BaPbAlSbO6 in F-43m by DD-r2SCANH with spin-orbit coupling → DD-r2SCANH minimum direct gap minus fundamental gap 0.26 eV
molybdenum disulphide (MoS₂) in P-6m2 by DD-r2SCANH with spin-orbit coupling → DD-r2SCANH minimum direct gap minus fundamental gap 0.35 eV
BeBCN₃ in C222₁ by DD-r2SCANH → DD-r2SCANH minimum direct gap minus fundamental gap 0.66 eV
CeCdF6 in R-3 by DD-r2SCANH with spin-orbit coupling → DD-r2SCANH minimum direct gap minus fundamental gap 0.00 eV
Ba16CuAl6NbSb8S40 in P1 by DD-r2SCANH with spin-orbit coupling → DD-r2SCANH minimum direct gap minus fundamental gap 0.00 eV
HgCdBe3Se5 in P21 by DD-r2SCANH with spin-orbit coupling → DD-r2SCANH minimum direct gap minus fundamental gap 0.00 eV
rocksalt strontium oxide in Fm-3m by DD-r2SCANH with spin-orbit coupling → DD-r2SCANH minimum direct gap minus fundamental gap 0.08 eV
Li₂CdGeO₄ in I-42m by DD-r2SCANH with spin-orbit coupling → DD-r2SCANH minimum direct gap minus fundamental gap 0.18 eV
LiAgRe₂O₈ in I-4 by DD-r2SCANH with spin-orbit coupling → DD-r2SCANH minimum direct gap minus fundamental gap 0.04 eV
monoclinic AlNbO4 in C2/m by DD-r2SCANH with spin-orbit coupling → DD-r2SCANH minimum direct gap minus fundamental gap 0.24 eV
Tl3Ga9O2S13 in P-6 by DD-r2SCANH with spin-orbit coupling → DD-r2SCANH minimum direct gap minus fundamental gap 0.00 eV
BiAlWO6 in Pna21 by DD-r2SCANH with spin-orbit coupling → DD-r2SCANH minimum direct gap minus fundamental gap 0.11 eV
Be₂Si₂SbAs₃ in C2 by DD-r2SCANH with spin-orbit coupling → DD-r2SCANH minimum direct gap minus fundamental gap 0.00 eV
CdZn₃Ga₄Sb₄Te₄ in Pm by DD-r2SCANH with spin-orbit coupling → DD-r2SCANH minimum direct gap minus fundamental gap 0.00 eV
perovskite YGaO3 in Pnma by DD-r2SCANH with spin-orbit coupling → DD-r2SCANH minimum direct gap minus fundamental gap 0.00 eV
KB₅C in P3₁ by DD-r2SCANH → DD-r2SCANH minimum direct gap minus fundamental gap 0.00 eV
Cs2AgVTe4 in Fddd by DD-r2SCANH with spin-orbit coupling → DD-r2SCANH minimum direct gap minus fundamental gap 0.13 eV
BaAgScSe3 in Cmcm by DD-r2SCANH with spin-orbit coupling → DD-r2SCANH minimum direct gap minus fundamental gap 0.27 eV
tetragonal silver(I,III) oxide by DD-r2SCANH with spin-orbit coupling → DD-r2SCANH minimum direct gap minus fundamental gap 0.21 eV
K3TlTaO3F3 in I4mm by DD-r2SCANH with spin-orbit coupling → DD-r2SCANH minimum direct gap minus fundamental gap 0.91 eV
K₂Zn₃H₈ in Pc by DD-r2SCANH with spin-orbit coupling → DD-r2SCANH minimum direct gap minus fundamental gap 0.23 eV
Rb2Ti2O5 in P-43m by DD-r2SCANH with spin-orbit coupling → DD-r2SCANH minimum direct gap minus fundamental gap 0.13 eV
Tl3TaS4 in I-43m by DD-r2SCANH with spin-orbit coupling → DD-r2SCANH minimum direct gap minus fundamental gap 0.19 eV
ordered MgTe₀.₂₅Se₀.₇₅ in R-3m by DD-r2SCANH with spin-orbit coupling → DD-r2SCANH minimum direct gap minus fundamental gap 1.00 eV
BaSr₃N₂Br₂ in R-3m by DD-r2SCANH with spin-orbit coupling → DD-r2SCANH minimum direct gap minus fundamental gap 0.00 eV
Mg₂HgCdS₄ in I-42m by DD-r2SCANH with spin-orbit coupling → DD-r2SCANH minimum direct gap minus fundamental gap 0.00 eV
Be2SiO4 in I-42d by DD-r2SCANH → DD-r2SCANH minimum direct gap minus fundamental gap 0.06 eV
Sr₂P₇Br in P2₁3 by DD-r2SCANH with spin-orbit coupling → DD-r2SCANH minimum direct gap minus fundamental gap 0.03 eV
Li₄Cu₂SbP in Pmn2₁ by DD-r2SCANH with spin-orbit coupling → DD-r2SCANH minimum direct gap minus fundamental gap 0.43 eV
Sr₂Si₃O₈ in P2₁/c by DD-r2SCANH with spin-orbit coupling → DD-r2SCANH minimum direct gap minus fundamental gap 0.00 eV
Th2N2Te in I4/mmm by DD-r2SCANH with spin-orbit coupling → DD-r2SCANH minimum direct gap minus fundamental gap 0.06 eV
LiPbGaF₆ in P-31c by DD-r2SCANH with spin-orbit coupling → DD-r2SCANH minimum direct gap minus fundamental gap 0.06 eV